{"compound": "Zr3PbO7", "space_group": "P2_1/m", "system": "fluorine-for-oxygen substitution (FO) (site 6 of 7), 1 in every 28 substituted", "method": "PBEsol", "energy of substitution [eV]": 1.74}
{"compound": "Sr4Cu3Ga", "space_group": "Pmm2", "system": "Pt substituting for Cu (site 2 of 3), 1 in 12", "method": "MS-PBEl", "remark": "doubtful: it includes the strain energy of another functional's geometry", "energy of substitution [eV]": -1.80}
{"compound": "Ni9MnHf2", "space_group": "P4/mmm", "method": "PBEsol", "DOS within ~0.4 eV of EF [states/eV per atom]": 0.741, "spin polarization near EF [%]": 19.60, "highest spin moment of any atom [μ_B]": 3.291}
{"compound": "TiSn2", "space_group": "Fddd", "method": "r²SCAN", "average volume per atom [A^3/atom]": 22.4}
{"compound": "PdRhO2", "space_group": "R-3m", "method": "r²SCAN", "DOS within ~0.2 eV of EF [states/eV per atom]": 0.145, "mean Fermi speed [10⁵ m/s]": 5.758}
{"compound": "AlIn2PAs2", "space_group": "I-4m2", "system": "(100) surface plane, d_slab = 8.3 Å", "method": "LDA", "EA [eV]": 4.19}
{"compound": "NaLi2BiO4", "space_group": "Fmmm", "method": "PBEsol", "remark": "doubtful: it relaxed to a cell whose proportions differ from the given one's by over 8%", "lowest photon energy hν with α ≥ 10 μm⁻¹ [eV]": 1.767, "reflectivity R(λ = 589 nm) [%]": 21.02, "refractive index n (λ = 589 nm)": 2.538, "extinction coefficient k at 589 nm": 0.580, "refractive index n (λ = 193 nm)": 1.729, "extinction coefficient k at 193 nm": 1.212}
{"compound": "Ta2Sc4BC3", "space_group": "P1", "method": "MS-B86bl", "remark": "doubtful: it includes the strain energy of another functional's geometry", "E_form [eV per atom]": -0.52}
{"compound": "Fe2MnF8", "space_group": "I-42m", "system": "(110) surface plane, d_slab = 10.0 Å", "method": "WC", "remark": "not the ground state", "highest spin moment of any atom [μ_B]": 4.717}
{"compound": "FeHf6Se2", "space_group": "P31m", "method": "vdW-DF2", "DOS within ~0.4 eV of EF [states/eV per atom]": 0.701}
{"compound": "CoPdAg2F6", "space_group": "P-1", "method": "r²SCAN", "θD^el [K]": 229.9}
{"compound": "ferrous pyrophosphate", "space_group": "C2/m", "method": "mBJ", "highest spin moment of any atom [μ_B]": 3.760}
{"compound": "Al3In2P4Sb", "space_group": "Cm", "system": "neutral phosphorus self-interstitial (P_i), simulation box of 30 atoms", "method": "HSE06", "computed highest occupied to lowest unoccupied eigenvalue gap [eV]": 0.749, "total spin magnetic moment of the cell [μ_B]": 1, "highest spin moment of any atom [μ_B]": 0.245}
{"compound": "yttrium fluoride", "space_group": "P-3c1", "system": "(0001) surface plane, d_slab = 10.4 Å", "method": "AM05", "remark": "doubtful: it includes the strain energy of another functional's geometry", "specific surface energy [J m⁻²]": 0.50}
{"compound": "HfTiN2", "space_group": "P63/mmc", "system": "neutral Ti-on-Hf antisite, 32-atom cell, from the pure elements", "method": "r2SCAN+SOC", "E_form [eV]": 0.11}
{"compound": "Ca3WN3", "space_group": "P63/m", "method": "HSE06", "DOS within ~0.4 eV of EF [states/eV per atom]": 0.188}